Simulation summary

[DFT-PBEsol] orthorhombic SrMgGe in No. 62: mean atomic volume = 25.1 Å^3/atom
[DFT-r2SCAN] tetragonal BeO in No. 136, uniaxial strain ε = +1% along [001]: mean lateral strain ε_lat = -0.233 %
[vdW-DF3-opt1] monoclinic ordered Zr0.5Ti0.5Te2 in No. 12, at a pressure of 1 GPa: computed band gap = 0.00 eV
[DFT-r2SCAN] NaK2OCl in P4/mbm (remark: doubtful): bulk elastic modulus = 27 GPa
[rVV10] orthorhombic WTiMo2Te8 in No. 25: lowest zone-centre optic mode frequency (negative when imaginary) = 21.92 cm^-1
[r2SCAN+D3(BJ)-ATM+SOC] cubic He in No. 223: computed minimum vertical band gap = 18.25 eV
[SCAN+rVV10] zinc-blende ScN in F-43m: computed band gap = 2.77 eV; vs observed: ScN (Fm-3m): band gap = 0.9 eV
[DFT-PBEsol] monoclinic Mg6S5 in No. 12: lowest zone-centre optic mode frequency (negative when imaginary) = 107.0 cm^-1, ⟨ε∞⟩ = 8.562, average lattice thermal conductivity at 300 K = 4.199 W m⁻¹ K⁻¹, orientation-averaged phonon thermal conductivity at 300 K for isotopically pure material = 4.237 W m⁻¹ K⁻¹, directionally averaged long-wavelength refractive index = 2.926